DFT results

Calculations on an O atom (bonded to 1 Ga and 3 Zn; 3.20 Å from the defect) at an O vacancy (charge 0; the missing O was bonded to 1 Ga and 2 Zn; nearest metals Zn at 1.4 Å, Zn at 1.6 Å, Ga at 1.6 Å, Zn at 3.5 Å and Ga at 3.6 Å) in low-density amorphous InGaZnO4 (5.24 g/cm³) with r²SCAN (remark: such values missed their lab check; a learned potential made the glass) yield a ¹⁷O quadrupole coupling C_Q (eQV_zz/h) of -1.86 MHz and a quadrupole asymmetry parameter η of 0.89.